Simulation summary

1. 2H-WS2 (P63/mmc) with Te on 2.08% of the S sites (7.7×10²⁰ cm⁻³), bulk layered crystal, periodic array of neutral dopants, at the undoped r2SCAN+rVV10 lattice, no spin-orbit coupling: LAK on r²SCAN+rVV10 geometries (remark: the same calculation in HSE06 missed its lab check) computed Eg(doped) − Eg(undoped), taken between host-like band edges -0.034 eV
2. α-Al2O3 (space group R-3c), C on O's site next to Ga on Al's site, charge +2: r²SCAN (remark: such values missed their lab check, which had only other elements) initial-state Al 2p core-level binding energy shift relative to the pristine crystal for an atom 2.4 Å from the defect center 0.97 eV, initial-state Al 2p ΔBE referenced to the defect-free host (1 atom, distance to defect center 2.6 Å, algebraic minimum over 2 nonequivalent sites at that distance) 0.88 eV, initial-state Al 2p core-level shift (CLS, binding-energy scale) from pristine bulk for one atom in the shell 2.6 Å from the defect center, higher in value of the shell's 2 site classes 0.95 eV, initial-state Al 2p core-level binding energy shift relative to the pristine crystal for an atom 3.2 Å from the defect center 1.09 eV
3. clean Ta(110), surface Ta atom (bonded to 10 Ta, and to 2 Cl of the adsorbate; 0.2 Å above the adsorbate-free surface's top heavy atom; one of 2 alike) beside the adsorbed product of the step TiCl3* → TiCl2* + Cl* (earlier: TiCl4 dissociates at its bond to Cl), adsorbate coverage of 0.81 per nm²: RPBE ΔSCF on r²SCAN+rVV10 geometries (remark: its lab check passed, but had no case like this; may be in another magnetic state; the product may have lower forms) Ta 4f7/2 binding energy (referenced to the Fermi level, calibrated to one measured line) 22.33 eV, Ta 4f7/2 binding energy shift relative to the substrate peak 0.76 eV
4. amorphous InGaZnO4 bearing 6.9 OH groups per square nanometer, O atom (in C6H15O3Ti; bonded to H and Ti; accepting an H bond from O) of the adsorbed product of the step O-Ti(OiPr)3* + H2O → O-Ti(OH)(OiPr)2* + iPrOH (earlier: Ti(OiPr)4 binds at O-H and loses OiPr as iPrOH), adsorbate coverage of 0.86 per nm²: r²SCAN+rVV10 (remark: one small patch, and a learned potential made the glass; the surface is metastable, as it has a lower form; the product may have lower forms) O-H bond distance 0.96 Å, O-Ti bond distance 1.92 Å, r(H···A) as hydrogen-bond acceptor from O–H 1.74 Å, vertical distance above the highest heavy atom of the adsorbate-free surface -0.8 Å
5. gas-phase Hhfac-elimination reaction Rh(hfac)(CO)2 + HCOOH → Rh(HCOO)(CO)2 + Hhfac, Hhfac: hexafluoroacetylacetone (enol), hfac: hexafluoroacetylacetonate: r²SCAN-D4//ωB97X-D3(BJ) (remark: the same calculation in ωB97M-V missed its lab check on activation energies; the saddle lies below the separated products; part of the path wasn't followed, so the barrier may be higher) ΔH‡ (298 K, singlet path, vs. separated reactants) 9.9 kJ mol⁻¹
6. wurtzite GaN (space group P63mc), Ge on Ga's site next to Li on Ga's site, charge 0, spin 1/2, about Cs symmetry, nucleus: N with 4 Ga at 1.94 to 1.96 Å, 2.99 Å from the atom with the most spin, mean of 2 alike: HSE06 p-projected spin magnetization within the atom's PAW sphere 0.033 electrons
7. reaction of NiCl2 with SiH2Cl2 to form Ni(SiHCl2)Cl and HCl in the gas phase: transition-state theory with Eckart tunneling on PW6B95-D3(BJ)//ωB97X-D3(BJ) (ωB97X-V for some structures) (remark: not checked against measurements; needs a change of spin, so may be far slower; another path, which needs no crossing of spins, may set the rate) log10 k (k in cm³ molecule⁻¹ s⁻¹, 100 °C, singlet path, high-pressure limit) -24.0, log10 k (k in cm³ molecule⁻¹ s⁻¹, 200 °C, singlet path, high-pressure limit) -21.8, log10 k (k in cm³ molecule⁻¹ s⁻¹, 300 °C, singlet path, high-pressure limit) -20.3, log10 k (k in cm³ molecule⁻¹ s⁻¹, 400 °C, singlet path, high-pressure limit) -19.2
8. Al2Sc (space group Fd-3m), freestanding 1.19-nm-diameter nanowire oriented along the [110] direction, 33 atoms per unit cell, composition Al22Sc11: r²SCAN fractional coordination loss 1 − ⟨Z⟩/Z_bulk of the ideal cut (neighbors within 3.76 Å) 24 %, fraction of undercoordinated atoms in the ideal bulk-cut structure 70 %
9. amorphous phase of Ta2O5, reaction Ta-O + H2S → Ta-SH + H-O of one molecule with one Ta-O bond, site-averaged over 2 representative bonds: r²SCAN+rVV10 (remark: barely checked against measurements; a learned potential made the glass; probably about 0.2 eV too low, to judge by coupled cluster on molecules; the search is unsure in glasses with a metal; many such bonds gave no path; the molecule may have easier ways to react; at some sites the attacked bond doesn't fully break) relative TS energy ΔETS (w.r.t. the gas-phase reactant and guest-free glass) 2.35 eV
10. threefold-coordinated Ge atom with one dangling bond and three Ge neighbours, near the interface between SiO2 and Ge(001), 1.0 Å into the Ge from interface 2, Fermi level at the VBM of Ge, against H2 molecules: r²SCAN (remark: one site in one model; not checked against measurements) E_form(q = 0) with respect to the H-passivated site 0.77 eV, E_form(q = -1) with respect to the H-passivated site 0.51 eV
11. monoclinic hafnium(IV) oxide (space group P21/c), (C_{O}–Mg_{Hf}) defect complex, q = -1, S = 1/2, 3-fold coordinated O site with a mean Hf–O distance of 2.08 Å, approximate C1 symmetry: PBEsol on HSE06 geometries (remark: this charge is never the stable one) total spin-up minus spin-down population of the C atoms 0.59 electrons, total spin-up minus spin-down population of the Hf atoms 0.12 electrons, total spin-up minus spin-down population of the Mg atoms 0.01 electrons, total spin-up minus spin-down population of the O atoms 0.28 electrons
12. ruthenium monoaluminide (space group Pm-3m), Bi diffusion via vacancies, occupying the Al lattice site, associated with a missing Al atom: optB86b-vdW on r²SCAN geometries (remark: the same calculation in r2SCAN missed its lab check; a structure wasn't relaxed in its final electronic state; an upper bound; the vacancy wasn't relaxed in its final electronic state) activation energy of diffusion at a fixed vacancy concentration 2.66 eV
13. wurtzite aluminium nitride, (S_{N}–v_{N}) defect complex, charge +1, spin 1/2, about C1 symmetry, nucleus: Al with 2 N at 1.87 to 1.88 Å and 1 S at 2.27 Å, with the most spin: r²SCAN on HSE06 geometries quadrupole coupling constant CQ(²⁷Al) 9.62 MHz, spin-up minus spin-down electron count in the atom's Voronoi cell 0.207 electrons
14. amorphous In-Ga oxide (In:Ga = 1:5), mean spectrum of 8 random O atoms, defect-free, quenched sample 6, 1 eV broadening, energy scale calibrated to ZnO's measured peak: LAK with a full core hole on r²SCAN geometries (remark: not checked against measurements; a learned potential made the glass) O K-edge XANES peak cross-section (only peak) 1.10 Mb
15. SH/H-terminated Ge(100)-(2×1) (one of each per dimer, all SH on the same side of the dimer row), Si atom (in SiH3; bonded to 3 H, and to S of the surface) of the adsorbed product of the step S-H* + SiH3(NiPr2) → S-SiH3* + HNiPr2, adsorbate coverage of 0.78 per nm²: HSE06 ΔSCF on r²SCAN+rVV10 geometries (remark: not checked against measurements; the product may have lower forms) Si 2p3/2 binding energy shift relative to Si bonded to 3 H and N in gas-phase SiH3(NiPr2) -0.68 eV
16. Re (space group P63/mmc), in tension along [2-1-10], other stresses relaxed: GGA-PBEsol (remark: in r2SCAN the structure is unstable, or nearly so, even before it's strained; the structure may change to another form before the highest stress) true tensile stress at 17.5% strain 19.9 GPa
17. α-cristobalite SiO2(101) with 4.9 single silanols per nm², reaction OH* + EtOH → OEt* + H2O (surface group's replacement), 1.63 nm² cell: r²SCAN+rVV10 saddle-point distance R(H···O) of the bond formed in the reaction 1.28 Å, saddle-point distance R(Si···O) of the bond formed in the reaction 1.78 Å, saddle-point distance R(O···H) of the bond broken in the reaction 1.14 Å, saddle-point distance R(Si···O) of the bond broken in the reaction 1.92 Å, lower bound on the imaginary frequency of the transition state 893 cm^-1
18. nitrogen ingress at the Si/Ti-terminated (0001) face of Ti5Si3, nitrogen at 2.1 atoms per nm², moving from its lowest energy minimum at depths up to 2.15 Å to its lowest at depths of 2.15 to 4.3 Å: BEEF-vdW + harmonic transition-state theory on rescaled rev-vdW-DF2 geometries and vibrations (remark: not checked against measurements) log₁₀(k/s⁻¹) at 200 °C -22.4, log₁₀(k/s⁻¹) at 300 °C -16.2, log₁₀(k/s⁻¹) at 400 °C -11.9
19. lone B ad-atom on Rh(110): GGA-PBEsol (remark: not checked against measurements) adsorption energy referenced to the isolated gas-phase atom (negative if bound) -7.487 eV
20. gas-phase dissociation La(SiMe3)Cl2 → La(SiMe3)Cl + Cl: B2GP-PLYP-D3(BJ)//ωB97X-D3(BJ) (remark: not checked against measurements) bond strength (BDE, 0 K) 5.43 eV
21. In2O3 (amorphous), O atom (bonded to 3 In at 2.04 to 2.11 Å) (the higher in coupling of 2 such), quenched, defect-free, sample ID 5: LAK on r²SCAN geometries (remark: such values missed their lab check; a learned potential made the glass) ¹⁷O quadrupole coupling C_Q (eQV_zz/h) 4.96 MHz
22. Ta4N5 (space group I4/m), B bound to the N vacancy, lowest-energy N site, B coordinated to 5 Ta: PBEsol on rescaled r²SCAN geometries (remark: not checked against measurements) interstitial B–vacancy binding energy without zero-point correction (positive = attractive) 3.17 eV, B–vacancy binding energy (relative to interstitial B, positive for attraction, with r2SCAN ZPE correction) 3.18 eV
23. Al substituting for Mo at the coincidence interface of tetragonal MoSi2(110) with Ru(0001), one solute atom per 1.24 nm², matched at 7:19 surface cells, rotated by 4.2°, Ru strained by 1.6% and 1.3%: r²SCAN (remark: not checked against measurements; an idealized interface, with no sites tried inside the Ru; a lower structure may exist; a lower, rearranged form isn't counted) segregation energy at the most stable site, relative to a substitutional site in bulk MoSi2 (negative = favorable segregation) -2.40 eV
24. an O vacancy with added F near the interface of amorphous ZrO2 on amorphous Al2O3, 0.1 Å into the amorphous Al2O3 from interface 1: HISS (remark: one site in one model; the glass itself may hold the carrier; involves a charge at which the stack's own anions bond to each other; the same calculation in HSE06 missed its lab check) thermodynamic transition level ε(+3/+2) relative to the valence band maximum of amorphous ZrO2 0.64 eV